Simulation summary

mBJ run on InScAl2O6 in Cm, No. 8 finished: mean electron effective mass = 0.62 m_e
MACE-MPA-0+D3(BJ) (machine-learned potential) run on CsRbSnBr6 in F-43m, No. 216 finished: volume = 34.7 Å³/atom
DFT (PBEsol) run on CrIrAl2 in Fm-3m finished: density of states within about 0.2 eV of the Fermi level = 0.587 states/eV per atom, mean Fermi velocity = 2.556 10⁵ m/s, spin polarisation near the Fermi level = -76.94 %, shear modulus (Hill average) = 90.83 GPa, Young's modulus (Hill average) = 234.7 GPa, elastic constant C11 = 263.7 GPa
DFT (r2SCAN) run on BaCu2Sb2 (1 0 0) surface in P4/nmm, No. 129, film thickness 9.3 Å finished: density of states within about 0.2 eV of the Fermi level = 0.423 states/eV per atom
PET-OMAD-S (machine-learned potential) run on LaScLu2S6 in Pmn21 finished: transverse speed of sound in a polycrystal = 2.161 km/s, elastic Debye temperature = 256.4 K
hybrid DFT (HSE06) run on Mg2Zn2TeSe3 in Cm finished: computed band gap = 1.91 eV
DFT (r2SCAN) run on LaAg2Al2 (1 0 0) surface in I4/mmm, No. 139, film thickness 9.0 Å finished: work function = 3.77 eV
PBEsol+DMFT run on CoPdNi4 in P4mm, No. 99 finished: largest lasting moment of a d shell in the paramagnet = 1.535 μB, largest instantaneous moment of a d shell = 1.855 μB, mass enhancement of the quasiparticles = 2.960
N12 run on Pd4PtNiGe3 in P1, No. 1, point defect Pt_Ge× (site 3 of 3), 27 atoms/cell finished: density of states within about 0.4 eV of the Fermi level = 0.464 states/eV per atom
HISS run on PtAl2, thin (311)-oriented layer, t ≈ 7 Å, outermost Al atoms replaced with In finished: work function = 4.44 eV
DFT (r2SCAN) run on ordered WSe1.5Te0.5, point defect S_Se (site 1 of 3) in a sheet, 5.56% S substitution (remark: doubtful) finished: electron affinity = 5.18 eV
BEEF-vdW run on Fe8Zn in I4/mmm, No. 139, point defect B_i×, 27 atoms/cell (remark: doubtful) finished: net spin moment of the cell = 52.49 μB
hybrid DFT (HSE06) run on FrGaSSe (1 0 0) surface in P-1, No. 2, film thickness 16.6 Å finished: computed band gap = 3.33 eV
DFT (PBEsol) run on Pd2Au4In5Sn3 in P1, No. 1 finished: volume = 21.9 Å³/atom
DFT (r2SCAN) run on Sc5InN6 in Pmmm, No. 47, point defect V_Sc× (site 2 of 3), 48 atoms/cell finished: mean outward shift of the defect site's first shell of neighbours = 0.137 Å, largest shift of a host atom = 0.146 Å
HSE12 run on HfNb2Sn in P21/m, (100) surface, 4.2 Å film finished: computed band gap = 0.00 eV
MEAM (force field) run on Pd2Cu7 in P-31m finished: elastic constant C44 = 49.19 GPa, Poisson's ratio (Hill average) = 0.362, longitudinal speed of sound in a polycrystal = 4.686 km/s, transverse speed of sound in a polycrystal = 2.180 km/s, elastic Debye temperature = 317.4 K
hybrid DFT (HSE06) run on KGaPo2 (1 0 1) surface in I4/mcm, No. 140, film thickness 11.0 Å finished: electron affinity = 3.30 eV
r2SCAN+D3(BJ)-ATM+SOC run on Nb4ZnSnC2 in P-6m2, No. 187, point defect Li_Zn, 1/4 substitution (remark: doubtful: it includes the strain energy of another functional's geometry) finished: substitution energy = 1.07 eV
HSE03+SOC run on ZrNi2Cu (1 0 0) surface in I4/mmm, No. 139, film thickness 5.7 Å finished: work function = 3.87 eV
DFT (LDA) run on Cd3HgZn4Te8 in R3m, No. 160, Zn-site vanadium (site 2 of 4), 1/12 substitution (remark: doubtful: it includes the strain energy of another functional's geometry) finished: substitution energy = 1.82 eV
r2SCAN+SOC run on Zr2S in P-3m1, No. 164 finished: volume = 20.3 Å³/atom
hybrid DFT (HSE06) run on MgNiO3 (0 0 1) surface in Pnma, No. 62, film thickness 4.9 Å (remark: doubtful: it includes the strain energy of another functional's geometry) finished: surface energy = 1.40 J/m2
DFT (PBEsol) run on AgPd4Sn in R3, No. 146 finished: volume = 15.7 Å³/atom